{"compound": "am-InGaZnO4", "system": "O atom (bonded to 2 In, 1 Ga and 1 Zn; 3.47 Å from the defect) at interstitial H (charge +1; as a hydroxyl; nearest metals Ga at 2.4 Å, Ga at 2.7 Å, Zn at 2.7 Å, Ga at 2.8 Å and Ga at 3.2 Å)", "method": "HSE06 on r2SCAN geometries", "remark": "such values missed their lab check; a learned potential made the glass; includes a lasting rearrangement of the glass; the sign means little, as η is near 1", "¹⁷O quadrupole coupling constant (C_Q) [MHz]": 4.19}
{"compound": "Co(CO)3(NO) on the 2×1 reconstructed Si(100) surface terminated by one H per dimer atom", "system": "molecular adsorption, coverage 0.85 nm⁻²", "method": "r2SCAN+rVV10", "remark": "at best metastable, as a reacted form is lower in r2SCAN+rVV10", "shortest non-bonded adsorbate Co to surface H distance [Å]": 3.22}
{"compound": "product complex for the gas-phase ligand-exchange reaction Rh(CH2CHCH2)3 + SiCl4 → Rh(CH2CHCH2)2Cl + SiCl3CH2CHCH2", "system": "spin multiplicity 1", "method": "PW6B95-D3(BJ)//ωB97X-D3(BJ)", "remark": "not checked against measurements", "enthalpy relative to the separated reactants at 298 K [kJ mol⁻¹]": -32.1}
{"compound": "amino-functionalized (001) facet of monoclinic-phase HfO2, carrying 3.8 NH2 bridges and 3.8 OH bridges per nm²", "system": "N atom (bonded to 2 H and C, and to Hf of the surface; donating an H bond to O) of intact adsorbed aniline, adsorbed at a surface density of 0.95 × 10¹⁴ per cm²", "method": "HSE06 ΔSCF on r2SCAN+rVV10 geometries", "remark": "its lab check passed, but had no case like this; the surface is metastable, as it has a lower form", "N 1s BE (vs. E_vac of the adsorbate-free surface, one-point calibration to experiment) [eV]": 404.49}
{"compound": "pristine (100) surface of TiN", "system": "reaction [C6H6N]* + Ru(C6H6)(chd) → [C6H6N]Ru(C6H6)* + chd (Ru(C6H6)(chd) = (benzene)(1,3-cyclohexadiene)ruthenium) at a full inhibitor layer of aniline (bound by aniline → C6H6N* + ½ H2; 4.5 per nm²), less one molecule per cell,, 1.78 nm² supercell", "method": "r2SCAN+rVV10", "remark": "an unconfirmed saddle; its electronic state is in doubt", "Bader charge on the reacting N atom in the transition state [e]": -1.21, "Bader charge on the reacting Ru atom in the transition state [e]": 0.80}
{"compound": "OH-terminated wz-CoO(0001), 5.7 bridge-bonded OH per nm², a model for cobalt's native oxide", "system": "reaction O-H* + RuCp2 → O-Ru(C5H5)* + CpH (RuCp2 = bis(cyclopentadienyl)ruthenium), 1.40 nm² supercell", "method": "r2SCAN+rVV10", "d_Ru-O (new bond, product state) [Å]": 2.00}
{"compound": "H12Si108 model of a-Si:H with 10% H", "system": "reaction Si-Si + H2O → Si-OH + H-Si of one molecule with one Si-Si bond, at one 2.45 Å bond picked for a low transition state, with the attacked Si bonded to 1 H and 3 Si, and the leaving Si to 4 Si at angles of 109°, 119° and 122° to the bond", "method": "r2SCAN+rVV10", "remark": "barely checked against measurements; a learned potential made the glass; some cells of the glass have a lower form; probably about 0.2 eV too low, to judge by coupled cluster on molecules", "relative TS energy ΔETS (w.r.t. the gas-phase reactant and guest-free glass) [eV]": 0.61}
{"compound": "amorphous WO3 with 4.1 OH per nm² (a model of tungsten's native oxide)", "system": "reaction O-H* + Ru(EtCp)2 → O-Ru(EtCp)* + EtCpH (Ru(EtCp)2 = bis(ethylcyclopentadienyl)ruthenium) at a full inhibitor layer of acetic acid (bound by AcOH + OH* → C2H3O2* + H2O; 3.4 per nm²), less one molecule per cell,, 1.46 nm² cell", "method": "rev-vdW-DF2//r2SCAN+rVV10", "remark": "not checked against measurements; one patch of a glass that a learned potential made", "ΔE_rxn (separated reactants → adsorbed products) [eV]": 0.26}